DFT results

We ran EAM (force field) on orthorhombic Al$_3$Ni [Pmmm, orthorhombic] (-2.4% biaxial strain parallel to (010)) and found that its atomic volume is 13.6 Å^3/atom.
When rhombohedral CoOsZr$_2$ [R-3m, rhombohedral] (-3% biaxial strain parallel to (110)) is calculated with DFT (PBEsol) (remark: not the ground state), the atomic volume is 16.0 Å^3/atom.
When rhombohedral La$_2$OSeF$_2$ [R-3m, rhombohedral] (at p = 12 GPa) is calculated with SevenNet-0 (machine-learned potential), the atomic volume is 16.8 Å^3/atom.
We ran DFT-LDA on hexagonal SnSSe [P6$_3$mc, hexagonal] (+3% biaxial strain parallel to (0001)) and found that its atomic volume is 23.9 Å^3/atom.